La3Cu3Ag (C2/m)
functional: DFT-r2SCAN
field gradient Vzz (Ag): 9.26 ×10²¹ V/m²
field gradient's asymmetry (Ag): 0.28

Cr3N2 (C2/m)
functional: DFT-r2SCAN
largest spin moment within a sphere: 2.49 μB

Ca4MgAg (F-43m)
functional: DFT-r2SCAN
volume: 33.5 Å³/atom

Sr2Ca3Zn2 (C2/m)
functional: DFT-r2SCAN
energy of formation: -0.12 eV/atom

Ni3P2 (C2/m)
functional: DFT-r2SCAN
elastic constant (C44): 63.3 GPa
elastic constant (C55): 78.2 GPa
elastic constant (C66): 91.7 GPa
elastic constant (C15): -48.3 GPa
elastic constant (C25): -8.1 GPa
elastic constant (C35): -34.8 GPa

SrRh2Zn9 (I4_1/amd)
functional: DFT-r2SCAN
electrons per atom (filled shells, Rh 4d): 8.9
band centre from the Fermi level (filled shells, Rh 4d): -2.40 eV
electrons per atom (filled shells, Zn 3d): 10
band centre from the Fermi level (filled shells, Zn 3d): -7.52 eV

ordered Mg0.25Zn0.75Te (I-42m)
functional: r2SCAN+rVV10
distance to the next valence band: 0.00 eV

Na2Pt(BO3)2 (R-3)
functional: r2SCAN shifted to the HSE06 gap
onset of direct absorption at 1 per μm: 4.06 eV
calculated onset above band gap: 0.15 eV
onset of direct absorption at 10 per μm: 4.23 eV
direct absorption at 589 nm: 0.00 per μm
efficiency of an ideal solar cell 0.5 μm thick by direct absorption: 0.0 %

VCr5Mn6 (Cmmm)
functional: DFT-r2SCAN
site moments (V): -2.02 μB

Zr2Ru3Sb2 (R3m)
functional: DFT-r2SCAN
volume: 18.4 Å³/atom

SrCdAsF (P4/nmm)
functional: DFT-r2SCAN
distance to the next valence band: 0.00 eV

Rb3Pu3SbSe8 (R-3m)
functional: DFT-HSE06
calculated band gap: 0.00 eV

tetragonal Sr2NiMoO6
functional: r2SCAN+U
bulk modulus: 152 GPa

KPdCmO3 (C2/m)
functional: DFT-r2SCAN
electron mass (along b): 0.19 m_e
electron mass (along a): 9.6 m_e
electron mass (normal to the ab plane): 37 m_e

Co5RhO8 (R-3m)
functional: r2SCAN+U
hole mass (in the ab plane): 8.8 m_e
hole mass (along c): 3.1 m_e

WMnP (P2_1/m)
functional: DFT-r2SCAN
electrons per atom (filled shells, W 5d): 5.2
band centre from the Fermi level (filled shells, W 5d): -3.55 eV
electrons per atom (filled shells, Mn 3d): 5.9
band centre from the Fermi level (filled shells, Mn 3d): -2.63 eV
electrons per atom (filled shells, P 3p): 3.6
band centre from the Fermi level (filled shells, P 3p): -6.20 eV